Simulation summary

MACE-MPA-0 (machine-learned potential) run on CrMoO6 (P4/mmm) finished: elastic constant C44 = 47.70 GPa